First-principles data

compound  space group  system  theory  work function [eV]
Co₂PdNi₂  -  (10-11) film, ca. 9 Å thick, in the ordered crystal's own setting, outermost Pd sites occupied by Cu  DFT-r2SCAN  4.53
SrNbIr  P4/nmm  (100) surface, 6.8 Å film  r2SCAN+D3(BJ)  3.23
(101) Zr₂Sn surface  I4/mcm  film 8.7 angstroms in thickness  DFT-HSE06  3.56
(0001) TaIr₃ surface  R-3m  film 4.5 angstroms in thickness  MS1  4.92
(100) CaPdAuAg surface  I-4m2  film 8.3 angstroms in thickness  DFT-HSE06  3.21
Fe2CoNi3  P-3m1  (10-10) surface, 8.5 Å film  DFT-PBEsol  4.71
(100) YNiSiN surface  P4/nmm  film 3.6 angstroms in thickness  r2SCAN+rVV10  3.57
(10-10) MgScGa surface  P6₃/mmc  film 16.4 angstroms in thickness  HSE12s  3.88
(100) Ta₅Au surface  Cmmm  film 5.1 angstroms in thickness  DFT-r2SCAN  4.00
GeTiTe3  -  neutral Ti vacancy in a sheet, 30-atom cell  DFT-r2SCAN  5.08
(10-10) Fe₇GaAl₄ surface  P-3m1  film 3.5 angstroms in thickness  DFT-PBEsol  4.24
(010) VCoNi₂Si₅ surface  Imm2  film 7.6 angstroms in thickness  HISS  4.71
(100) Ag₅Sn surface  Cmmm  film 6.3 angstroms in thickness  DFT-PBEsol  4.36
Ge5Si3C2  Imm2  (010) surface, 7.3 Å film  DFT-r2SCAN  4.75
Sc3Se  Cmcm  (001) surface, 4.2 Å film  vdW-DF3-opt2  3.36
(11-20) V₃Ru₄Zn surface  R-3m  film 10.5 angstroms in thickness  r2SCAN+SOC  4.85